La-P co-doped m-Hf₀.₅Zr₀.₅O₂ (P21/c), 3.12 cat% La and 3.12 cat% P, no applied stress, one SQS realization with cell contents Hf₁₅Zr₁₅LaPO₆₄ / LDA (remark: not checked against measurements) / calculated bandgap energy (counting any defect levels): 3.75 eV
As on Si's site near the interface of SiO2 on Si(001) (model 3), 1.6 Å into the amorphous SiO2 from interface 2, at a site bonded to 4 O / HSE06 (remark: one site in one model; shallow levels aren't counted) / ground-state charge state in the p-type limit (E_F at the Si VBM): 1 e / defect charge state with the Fermi level at the Si conduction band edge: -1 e
amorphous Ga-Zn oxide (Ga:Zn = 5:1), O atom (bonded to 2 Ga and 1 Zn; 3.14 Å from the defect) at interstitial H (charge +1; as a hydroxyl; nearest metals Ga at 2.5 Å, Ga at 2.6 Å, Ga at 2.6 Å, Ga at 2.7 Å and Ga at 3.3 Å) / r²SCAN (remark: such values missed their lab check; a learned potential made the glass; includes a lasting rearrangement of the glass) / ¹⁷O C_Q: 3.74 MHz / electric field gradient asymmetry parameter: 0.36
rhombohedral perovskite lanthanum aluminum oxide, migration of the As interstitial, path: the lowest for long-range travel, charge -1 / GGA-PBEsol (remark: rough, as the host's stress is far from linear; depends on the cell's size; a rival form or path lies close; not checked against measurements) / lowest eigenvalue of the saddle-point elastic dipole tensor relative to the orientation-averaged ground state (positive for lattice expansion): -1.3 eV / intermediate principal component of the activation elastic dipole, saddle point minus orientation-averaged ground state (positive if it expands the crystal): 13.0 eV / maximum eigenvalue of the elastic dipole difference P_saddle − ⟨P_gs⟩, with ⟨ ⟩ the average over orientations (positive = expansive): 14.9 eV
2H-molybdenum(IV) sulfide, defect pair of a Nb-for-Mo substitution and an O-for-S substitution, 2H polytype, at the measured lattice, charge -1, Cs symmetry, local vibrational mode: the 3rd highest of 4 / GGA-PBEsol (remark: may lie within the host's longitudinal optical band) / vibrational frequency in the harmonic approximation: 480 cm⁻¹
pristine CoSi₂(111) terminated by a complete Si–Co–Si triple layer, Mo atom (in Cl2MoO; bonded to O and 2 Cl, and to 3 Si and 2 Co of the surface) of reacted MoOCl4 (split into Cl2MoO (on Co and Si), Cl (on Si) and Cl (on Co and Si)), surface coverage 0.91 nm⁻² / RPBE ΔSCF on r2SCAN+rVV10 geometries (remark: not checked against measurements; other products may be lower; less sure for a transition metal in a compound) / Mo 3d5/2 CLS after adding the surface's pre-adsorption work function (ref. Mo bonded to O and 4 Cl in MoOCl₄ gas): -6.15 eV
surface step Co(CH₂CHCH₂)(CO)₃(ads) → Co(CO)₃(ads) + CH₂CHCH₂(ads) on Co/Si-terminated CoSi(100) with a preadsorbed CH₂CHCH₂ coverage of 2.6 nm⁻², simulation cell of 1.56 nm² in the surface plane / harmonic transition-state theory on optB88-vdW//rev-vdW-DF2 (remark: the same calculation in rev-vdW-DF2 missed its lab check on clean surfaces' barriers; may be too fast, as any rise to the separated fragments isn't counted) / log10 of the forward rate constant in s⁻¹ at 200 °C: 2.3 / log10 of the forward rate constant in s⁻¹ at 300 °C: 4.3 / log10 of the forward rate constant in s⁻¹ at 400 °C: 5.8
reaction [Ge(OH)₆]²⁻ + C₉H₇NO ⇌ [Ge(C₉H₆NO)(OH)₅]²⁻ + H₂O in aqueous solution, ligand, in any protonation state: 8-hydroxyquinolinate / PBE0-D3(BJ)/SMD//B3LYP-D4 with 12 explicit outer waters (remark: not checked against measurements, and ωB97M-V/SMD's mean absolute error on binding constants is 2.5 log units) / log K at 25 °C: 3.1
the aqueous cleavage of the Ti-O bond of Ti(OH)3-OTi(OH)3 (a cluster model of TiO2) by H3PO4, 2 further explicit waters, etchant at 1 mol/L, a path on which the metal first binds the new group / r2SCAN-D4/SMD//B3LYP-D4 (remark: this method missed its lab check; the change with temperature is unreliable; B3LYP-D4 and ωB97M-V disagree, so the saddle may be misplaced; the metal has fewer neighbors than in many solids, so may react far more easily than its film; the metal may hold too few waters; ωB97M-V's barriers on metals are below measured ones; forms with a further bridge, which can be much lower, were left out) / per-bond log10 TST rate (rate in s⁻¹) for 1 M etchant at T = 80 °C: 4.7 / per-bond log10 TST rate (rate in s⁻¹) for 1 M etchant at T = 160 °C: 6.4
monoclinic HfO₂(001) hydroxylated to 7.6 bridged OH groups/nm², Hf atom (in C7H12HfNO; bonded to O, N and 5 C, and to 3 O of the surface) of the adsorbed product of the step O-Hf(C5H5)(NMe2)2* + H2O → O-Hf(C5H5)(NMe2)(OH)* + HNMe2 (earlier: HfCp(NMe2)3 binds at O-H and loses NMe2 as HNMe2), surface coverage 0.95 nm⁻² / PBEsol ΔSCF on r2SCAN+rVV10 geometries (remark: its lab check passed, but had no case like this; the product may have lower forms; less sure for a transition metal in a compound) / Hf 4f7/2 BE shift from the substrate signal: 0.19 eV
protonolysis reaction SiHClI₂(g) + HI(g) → SiHI₃(g) + HCl(g) / transition-state theory with Eckart tunneling on r2SCAN-D4//ωB97X-D3(BJ) (remark: the same calculation in ωB97M-V missed its lab check on rates) / log10(k_∞/cm³ molecule⁻¹ s⁻¹) at 100 °C: -34.9 / log10(k_∞/cm³ molecule⁻¹ s⁻¹) at 200 °C: -30.3 / log10(k_∞/cm³ molecule⁻¹ s⁻¹) at 300 °C: -27.3 / log10(k_∞/cm³ molecule⁻¹ s⁻¹) at 400 °C: -25.2
a free-standing (101) film of 8 cation layers cut from polar orthorhombic (Pca21) Hf0.5Zr0.5O2, polar axis c, Hf and Zr in alternate planes, with 1 NH3 taken up on each face per 37 Å² cell / r2SCAN+rVV10 (remark: not checked against measurements; it may have no barrier to the lower form; only metastable) / separation of cation layers 1 and 2 (layer 1 at the face with positive polarization charge): 1.492 Å / separation of cation layers 2 and 3 (layer 1 at the face with positive polarization charge): 1.949 Å / separation of cation layers 3 and 4 (layer 1 at the face with positive polarization charge): 1.787 Å / separation of cation layers 4 and 5 (layer 1 at the face with positive polarization charge): 1.859 Å / separation of cation layers 5 and 6 (layer 1 at the face with positive polarization charge): 1.825 Å / separation of cation layers 6 and 7 (layer 1 at the face with positive polarization charge): 1.912 Å